Compound; Space group; System; Method; Remark; Result
PtWS2Se2; C2/m, #12; -; rVV10; -; volume 21.3 Å³ per atom
cadmium chloride; R-3m, #166; -; optB88-vdW; -; bulk modulus 24 GPa
Bi4SbO4I; C2/m; -; DFT-PBEsol; -; energy of formation -0.90 eV per atom
Mo3ZrS8; Pmm2, #25; under biaxial strain of +2.4% in the (010) plane, other dimensions fixed; GFN1-xTB (tight binding); doubtful: it relaxed to a cell whose proportions differ from the given one's by over 8%; "energy relative to the unstrained cell 11.61 meV/atom; mean in-plane stress, positive in tension 3.962 GPa"
NbTiHfN3; I4mm, #107; under biaxial strain of +3% in the (110) plane, other dimensions fixed; PET-OMat-S (machine-learned potential); -; "energy relative to the unstrained cell 35.58 meV/atom; mean in-plane stress, positive in tension 15.64 GPa"
Hg3Cd3Mg2O8; Pm, #6; -; DFT-PBEsol; -; mean distance from the Hg site to its 4 nearest neighbours 2.249 Å
SnSi3Ge4; Pmm2; -4.5% biaxial strain in the (001) plane; GFN1-xTB (tight binding); -; volume 23.1 Å³ per atom
Sn8AuPd; C222, #21; shear strain of +3.38% between the [001] and [100] directions; DFT-r2SCAN; doubtful; density of states within about 0.2 eV of the Fermi level 0.394 states/eV per atom
SnPd4N4; P-43m, #215; -; DFT-PBEsol; -; volume 14.1 Å³ per atom
VHfBa2S6; P-3m1, #164; -; DFT-PBEsol; -; volume 22.5 Å³ per atom
SnSi7; Pm, #6; fixed GeSi7 cell; optB88-vdW; -; calculated band gap 0.00 eV
Zn3SeTe2; P3m1, #156; -; SevenNet-0 (machine-learned potential); without LO-TO splitting; top optical phonon 197 cm⁻¹